First-principles data

DFT-HSE06 predicts that Mg on Hf's site next to W on Hf's site in monoclinic HfO2 (P21/c) (charge -2, spin 1, about C1 symmetry, nucleus: Hf with 7 O at 2.04 to 2.25 Å, 3.42 Å from the atom with the most spin) (remark: hardly checked against measurements for such a metal; the isotropic part lacks core polarization) has an isotropic hyperfine coupling constant of ¹⁷⁷Hf of 8.00 MHz and an axial part (A∥ − A_iso)/2 of the ¹⁷⁷Hf hyperfine tensor of 0.24 MHz.